Ca3Mg (Pm-3m, No. 221) by r²SCAN-L (remark: doubtful) -> average band velocity magnitude at E_F 3.536 10⁵ m/s
TaNbMo4 (P-3m1, No. 164) by HISS -> volume 16.0 Å³ per atom